Formula, Case, Theory, Si-Cl distance at the transition state (a bond that the reaction forms) [Å], Si-H distance at the transition state (a bond that the reaction forms) [Å], Chlorine–hydrogen separation in the transition state for the bond that breaks [Å], Scissile Si–Si bond length in the transition-state geometry [Å], Lower limit of the transition-state imaginary vibrational frequency [cm⁻¹]
"Si(100)-(2×1), with one H on each dimer atom", "etch step (*Si)2(*SiH)SiH + HCl(g) → (*Si)2SiHCl + *SiH2 (HCl breaking the Si-Si dimer bond; biaxially strained by +2%), 1.23 nm² cell", r2SCAN+rVV10, 3.16, 1.72, 1.91, 2.92, 634